Calculated properties

| crystal | space group | theory | volume [Å^3/atom] |
|---|---|---|---|
| AlIn3N4 | P-43m, no. 215 | PBE+D2 | 14.2 |